Calculated properties

rhombohedral N3VW2 (R32, no. 155), +1.2% equibiaxial strain in (0001) by PET-OMat-S (machine-learned potential) → cell volume per atom 10 A^3/atom
rhombohedral MgN2Si (R3m, no. 160), -1.5% equibiaxial strain in (0001) by SevenNet-0 (machine-learned potential) → cell volume per atom 11 A^3/atom
rhombohedral LiNaS6Ta2 (R32, no. 155), at a pressure of 15 GPa by GGA-PBEsol → cell volume per atom 17 A^3/atom
AlInGa2Zn2O8 (Pm), -0.5% uniaxial strain along [100] by GGA-PBEsol → cell volume per atom 11 A^3/atom